MoB2P4(10-10) surface in P63/mmc; DFT (r2SCAN); surface energy σ 1.71 J m-2
Cu4AuSc5O10 in R-3m; hybrid DFT (HSE06); density 5.34 g/cm³; signed distance to the hull of all other phases (positive above) 34 meV atom⁻¹
Cu: the Cu(100) surface with 1 Cu, 1 O and 1 H added, structure 645766; our DFT code (PBEsol); total energy change from the initial state -1.00 eV
CsLi3Pt6(0001) surface in P-62m; DFT (r2SCAN); WF 1.04 eV
4H-SiC, doped with 10^20.3 cm⁻³ Al, grown at 2200 °C with anion share 0.8; VASP (PBEsol with hybrid band edges) (remark: in holes, at the solubility limit); log10 of the maximum achievable doping in cm⁻³ 17.88
TcCoAl4 in P4/mmm; DFT (r2SCAN); largest site-resolved magnetic moment 0.95 Bohr magnetons; μ0M 0.14 T; magnitude of the spin polarisation P at the Fermi energy 3 %; FM stabilisation energy against the most favourable competing order 4 meV per magnetic atom
titanium triselenide (TiSe3) in P21/m; vdW-DF-cx; enthalpy of formation -0.77 eV/atom
crystal of GaAs with zinc doping of 10^18.5 per cm³, thermally annealed at 450 °C following 750 °C growth at anion share 0.5 under hydrogen at 10^−1 bar; HSE (33% exact exchange) defect energies with PBEsol corrections in mass action; common logarithm of the number of holes per cubic centimeter 18.50; log₁₀ of the charge carried by compensating defects in e per cm³ 12.53
+1.5%-strained H–Si–CH2–Si(O)–OCH3 dimer; Quantum ESPRESSO (PBE, equivalent core); O 1s binding energy shift 0.28 eV; Si 2p core-level shift of the left atom 0.53 eV
1.12 µm, 1×10¹⁵ cm⁻³ doped Al2Ga2As3Sb layer; band-to-band tunnelling in the simulated diode, from HSE06-matched PBE bands; tunneling current density at breakdown (log10) -11.7 A/cm²
NaScS2 in R-3m; hybrid DFT (HSE06); calculated smallest direct band-gap energy Eg,dir 3.68 eV
MgCoGa2(0 1 0) surface in Pnma, spin polarisation off; DFT (r2SCAN); WF 3.95 eV
ScRhSi(1 0 1) surface in Pnma; DFT (r2SCAN); WF 3.39 eV
ZnBeS2 in Pmc21, Li replacing Be (Li_Be); the study of a defect (r2SCAN, against HSE06's band edges); E_form (mid-gap Fermi level, growth conditions favoring the defect) -0.61 eV
Si: silicon with 3 N added, in charge state −1, structure 50fcde; our DFT code (PBEsol); total energy change from the initial state 0.28 eV
GaAs grown at 700 °C (anion share 0.5) with Be at a doping level of 10^19.65 cm⁻³; our DFT code (r2SCAN) (remark: in holes, at the solubility limit); log10 of the maximum achievable doping in cm⁻³ 20.49
Ca2CuSi in Amm2; DFT (r2SCAN); density 2.96 g/cm³; atomization energy per atom 3.54 eV/atom; D(EF) 0.47 per eV per atom
yttrium oxybromide (YOBr) in R-3m; DFT (r2SCAN); enthalpy of formation -3.22 eV/atom
PbYCuS3 in Pnma; r2SCAN+rVV10; density 5.89 g/cm³; signed distance to the hull of all other phases (positive above) -13 meV atom⁻¹; atomization energy per atom 4.78 eV/atom; vs experimental value: PbYCuS3 (orthorhombic): density 5.818 g/cm³ (calculated from lattice parameters, X-ray diffraction)
AcGaSi(1 1 2) surface in I41md; DFT (r2SCAN); surface energy σ 0.84 J m-2
Ca(OCN)2 in Fdd2; DFT (r2SCAN); atomic volume 12.8 Å^3/atom
Co2PbP2 in I4/mmm; DFT (r2SCAN) (remark: the magnetic order is undecided); largest site-resolved magnetic moment 0.51 Bohr magnetons; μ0M 0.00 T; magnitude of the spin polarisation P at the Fermi energy 0.0 %; FM stabilisation energy against the most favourable competing order -3.7 meV per magnetic atom
NaScO2(0001) surface in P63/mmc; G0W0 from r2SCAN, with the vacuum from r2SCAN; G0W0 ionization potential 3.35 eV; G0W0 electron affinity -3.43 eV
RuRhAs2(1 0 1) surface in Pmn21; RPBE; H adsorption energy (RPBE) -0.07 eV; energy of adsorption of CH3 (GGA-RPBE) 0.79 eV; energy of adsorption of H minus that of CH3 using the Hammer–Hansen–Nørskov revised PBE (RPBE) functional -0.86 eV